Calculated properties

Calculations on tetragonal NiYSrO4 in I4mm, tetragonal with r²SCAN yield an enthalpy of formation of -2.6 eV per atom.
With r²SCAN, we obtain for monoclinic MgYSi2O5N in C2, monoclinic a bulk modulus B of 150 GPa.
Calculations on monoclinic CuTlO in C2/c, monoclinic with r2SCAN+U yield a bulk modulus B of 22 GPa.
Calculations on FeB-type TiSi with r²SCAN yield a volumetric mass density of 4.28 g/cm³, an E_compound − E_competing phases of -45 meV/atom, a cohesive energy (E_coh) of 5.46 eV per atom and an electronic DOS g(E_F) of 0.24 per eV per atom. Measurements on TiSi (Pnma) find a density of 4.21 g/cm³ (X-ray).
Calculations on HfTiN2 in R-3m with r²SCAN yield a r2SCAN logarithmically averaged phonon energy ħω_log of 26.7 meV, a London magnetic penetration depth of the defect-free crystal of 37 nm, a ξ_clean (r²SCAN) of 51 nm, a superconducting gap variation over the Fermi surface (r2SCAN) of 49 % and a λ⟨ω²⟩ (r2SCAN) of 1079 meV².
Calculations on orthorhombic CaGe2O5 in Pbam, orthorhombic with HSE yield a magnetic moment per atom of 0.0 μB/atom.
Calculations on orthorhombic LaGe in Cmcm, orthorhombic with r²SCAN yield an enthalpy of formation of -0.9 eV per atom.
With HSE06+D3, we obtain for monoclinic Be5LiNOF12 in Cm, monoclinic a computed electronic band gap of 4.7 eV.
With r2SCAN+rVV10, we obtain for tetragonal Ge3SiS8 in P-4m2, tetragonal a volumetric mass density of 3.18 g/cm³, an E_compound − E_competing phases of 38 meV/atom and a cohesive energy (E_coh) of 3.92 eV per atom.
Calculations on trigonal Os2BaO6 in P-31m, trigonal (temperature: 300) with Boltzmann equation in PET-OMat, on a structure that the potential relaxed and DFT didn't yield an average phonon thermal conductivity at 300 K from Boltzmann transport with an ML potential of 3.40 W/m-K, a lattice thermal conductivity along the most conductive direction at 300 K from the Boltzmann transport equation with a machine-learned potential of 4.20 W/m-K, a min. principal κ_L (300 K, BTE, MLIP) of 1.80 W/m-K, a lattice thermal conductivity anisotropy ratio κ_max/κ_min at 300 K (BTE, machine-learned potential) of 2.33, a mean lattice contribution to the thermal conductivity at 300 K with all elements monoisotopic (Boltzmann equation, machine-learnt potential) of 3.41 W/m-K and an average fractional linewidth Γ/ω at T = 300 K from the phonon BTE with an ML potential of 2.13 %.
Calculations on hexagonal Al2TiB6 in P6/mmm, hexagonal with r²SCAN yield a G-modulus of 132 GPa and a Young's modulus E of 329 GPa.
With r²SCAN, we obtain for MgHf3N4 in Pm-3m an enthalpy of formation of -1.8 eV per atom.
Calculations on the (11-20) surface plane of rhombohedral Re3AlO12 in R3c, rhombohedral with r²SCAN yield a surface energy γ of 0.3 J/m^2.
Calculations on rhombohedral NbNaO2 in R3m, rhombohedral with r²SCAN yield a G-modulus of 102 GPa and a Young's modulus E of 251 GPa.
With r²SCAN, we obtain for rhombohedral Fe9Sc2Ho in R-3m, rhombohedral an enthalpy of formation of -0.1 eV per atom.
With r2SCAN+rVV10, we obtain for NaPO2F2 in C2/c a G-modulus of 9 GPa and a Young's modulus E of 22 GPa.
Calculations on trigonal Np3La2O8Se in P-3m1, trigonal with r2SCAN+U yield an ω_max(Γ) without LO-TO splitting of 563 cm-1, a ratio of strongest-line to total infrared intensity (I_max/I_tot) of 51 %, an IR intensity of the strongest mode of 6505 km/mol per formula unit, a total IR intensity per unit volume of 57.53 km/mol per Å³ and a strongest IR peak wavenumber of 281 cm-1.
With r²SCAN, we obtain for orthorhombic TaO5P in Imm2, orthorhombic a G-modulus of 91.8 GPa and a Young's modulus E of 234 GPa.
Calculations on cubic Co20V3B6 in Fm-3m, cubic with r²SCAN yield a volumetric mass density of 8.30 g/cm³, an E_compound − E_competing phases of 66 meV/atom, a cohesive energy (E_coh) of 5.21 eV per atom and an electronic DOS g(E_F) of 0.79 per eV per atom.
Calculations on tetragonal BaGeAs2 in I-42d, tetragonal with r²SCAN yield an enthalpy of formation of -0.7 eV per atom.
With AMSET without the carriers' screening of phonons (r2SCAN's bands fitted to HSE06's, with spin-orbit coupling), we obtain for rhombohedral MgAs2Te4 in R-3m, rhombohedral (temperature: 300, bands: hse06, carriers: electrons, doping: 19) an electron mobility at 300 K (AMSET) of 349 cm²/(V s), an electron mobility μ_e at 300 K along the second-highest-mobility axis (AMSET) of 434 cm²/(V s), a fraction of electron scattering due to polar phonons in the pure crystal at 300 K of 95 %, an intrinsic electron–polar-phonon scattering rate at 300 K of 28.6 per ps, a μ_e (n = 10¹⁹ cm⁻³, 300 K, AMSET) of 304 cm²/(V s) and an AMSET n-type conductivity at 300 K for n = 10¹⁹ cm⁻³ of 487 S/cm.
Calculations on trigonal NbCrMnO6 in P312, trigonal with r²SCAN yield an atomic volume of 10 Å³/atom.
Calculations on cubic Ir2CoSe4 in Fd-3m, cubic (temperature: 300) with Boltzmann equation in r2SCAN yield a mean ratio of phonon line width to phonon frequency at 300 K (DFT-BTE, r2SCAN) of 0.35 % and a proportion of κ_L due to wave-like phonon tunnelling at 300 K (Boltzmann equation, r2SCAN) of 1.14 %.
Calculations on orthorhombic Zr3Sc2Mg4N9 in Immm, orthorhombic with r²SCAN yield an atomic volume of 11 Å³/atom.